compound; space group; case; method; remark; result
amorphous Al2O3 with 7.2 OH per nm²; -; "surface O atom (bonded to H and 2 Al, and to Hf of the adsorbate; donating an H bond to O; 1.4 Å below the adsorbate-free surface's top heavy atom) beside intact adsorbed HfCl4, coverage 0.90 per nm²"; r²SCAN on r²SCAN+rVV10 geometries; "one small patch, and a learned potential made the glass; the surface is metastable, as it has a lower form; a bond of the surface opens"; "Bader charge of O (ground state) -1.54 e; Bader charge of O (with the core hole, counting its charge) -0.95 e"
InGaZnO4 (IGZO); #10; Sn–O defect pair (Sn_In–O_i), Ga and Zn ordered in rows, charge +1, on the In site with 6 O at 2.15 to 2.21 Å and the O site with 1 Ga at 1.94 Å and 3 In at 2.21 to 2.23 Å; DFT (r2SCAN); -; "Bader charge of O (one atom 2.8 Å from the defect's centre) -1.29 e; Bader charge of Ga (one atom 2.8 Å from the defect's centre) 1.95 e; Bader charge of In (one atom 2.9 Å from the defect's centre) 1.95 e; Bader charge of O (mean over 2 atoms 3.2 Å from the defect's centre) -1.27 e; Bader charge of O (one atom 3.5 Å from the defect's centre) -1.30 e; Bader charge of O (mean over 2 atoms 3.7 Å from the defect's centre) -1.29 e"